Computed values

Crystal; Space group; System; Functional; Remark; Direct NMP electron capture cross section, 300 K, charge state +3 [cm²]; Direct NMP electron capture cross section, 150 K, charge state +3 [cm²]; Direct NMP electron capture cross section, 450 K, charge state +3 [cm²]; Electron capture coefficient C_n at 300 K by direct multiphonon capture, initial charge state +3 [cm³/s]; Activation energy of the electron capture cross-section near 300 K, charge state +3 [eV]
monoclinic hafnium(IV) oxide; P2_1/c; tellurium replacing oxygen (Te_{O}), O site, CN = 4 (Hf), d_avg = 2.20 Å, M = 1 μB (q = +3), 0 μB (q = +2), metastable at q = +2; HSE06 + one-dimensional multiphonon theory; "it has rearranged away from the named sites; one charge is never the lowest (negative U); other routes probably dominate; such values missed their lab check badly, and real capture can be far faster"; 5.2e-22; 2.3e-23; 9.3e-21; 4.9e-15; 0.17